First-principles data

B2 RbF / r²SCAN / Rb 4p PDOS per atom integrated over occupied states: 6.0 / occupied Rb 4p band centre relative to the VBM: -7.81 eV / F 2p PDOS per atom integrated over occupied states: 5.9 / occupied F 2p band centre relative to the VBM: -0.38 eV
C₄H₃N₂O₃PZn [P2₁/c, #14] / r2SCAN+rVV10 / O 2p PDOS per atom integrated over occupied states: 5.1 / occupied O 2p band centre relative to the VBM: -2.75 eV / N 2p PDOS per atom integrated over occupied states: 3.6 / occupied N 2p band centre relative to the VBM: -4.77 eV / H 1s PDOS per atom integrated over occupied states: 0.7 / occupied H 1s band centre relative to the VBM: -6.29 eV
C₇H₈Cu₂N₁₆ [P1̄, #2] / r2SCAN+rVV10 / Cu 3d PDOS per atom integrated over occupied states: 9.3 / occupied Cu 3d band centre relative to the VBM: -2.47 eV / C 2p PDOS per atom integrated over occupied states: 2.8 / occupied C 2p band centre relative to the VBM: -5.83 eV / N 2p PDOS per atom integrated over occupied states: 3.2 / occupied N 2p band centre relative to the VBM: -5.29 eV
Ce₃BiO₄Cl₄ [Pmm2, #25] / r2SCAN+U / Ce 5d PDOS per atom integrated over occupied states: 1.2 / occupied Ce 5d band centre relative to the VBM: -4.58 eV / Ce 4f PDOS per atom integrated over occupied states: 1.2 / occupied Ce 4f band centre relative to the VBM: -0.40 eV / Bi 6s PDOS per atom integrated over occupied states: 1.8 / occupied Bi 6s band centre relative to the VBM: -10.08 eV